InGa2Al3As6 (space group Cm) was studied in PBE (remark: doubtful: it includes the strain energy of another functional's geometry), where its formation energy equals -0.38 eV per atom. Li$_2$PtCd (space group F$\bar{4}$3m, cubic) was studied in PBEsol, where its formation energy equals -0.42 eV per atom. Within vdW-DF-cx, GaIn$_3$PAs$_3$ (space group Amm2, orthorhombic) (remark: doubtful: it includes the strain energy of another functional's geometry) is found to have a formation energy of -0.22 eV per atom. Within PBEsol, InBAl$_2$P$_4$ (space group P3m1, trigonal) is found to have a formation energy of -0.18 eV per atom. Within MACE-MPA-0 (machine-learned potential), BeMg$_3$O$_4$ (space group Cm, monoclinic) is found to have a formation energy of -2.69 eV per atom. Within PBEsol, ordered Na$_{0.5}$Li$_{2.5}$Bi (space group P3m1, trigonal) is found to have a formation energy of -0.51 eV per atom. Within LDA, SnSSe (space group R3m, rhombohedral) (remark: doubtful: it includes the strain energy of another functional's geometry) is found to have a formation energy of -0.19 eV per atom. Cs$_2$BaSi$_4$ (space group Ima2, orthorhombic) was studied in PET-OMat-S (machine-learned potential), where its formation energy equals -0.11 eV per atom. Within PET-MAD-S 1.6 (machine-learned potential), ordered CdS$_{0.5}$Se$_{0.5}$ (space group Cm, monoclinic) is found to have a formation energy of -0.80 eV per atom. NbCoAl$_2$ (space group P4/mmm, tetragonal) was studied in PET-OMat-S (machine-learned potential), where its formation energy equals -0.31 eV per atom. Within PBE, m-HfO$_2$ (remark: doubtful: it includes the strain energy of another functional's geometry) is found to have a formation energy of -3.45 eV per atom. Experiment gives it a formation enthalpy of -1144.7 kJ/mol (monoclinic, 298 K). ordered NbAs$_{0.125}$P$_{0.875}$ (space group C2, monoclinic) was studied in MACE-MPA-0 (machine-learned potential), where its formation energy equals -0.93 eV per atom.